Sn2Se3 [P-3m1] by rVV10 => elastic stiffness c33 57.30 GPa, elastic stiffness c44 8.91 GPa, ν_VRH 0.351
Al₂SiTe [I4̄2d] by DFT-r2SCAN => elastic stiffness c33 92.87 GPa, elastic stiffness c44 41.76 GPa, ν_VRH 0.261, longitudinal wave speed cL in a polycrystal 5.587 km s⁻¹, polycrystalline transverse sound velocity 3.176 km s⁻¹, ΘD (elastic) 353.1 K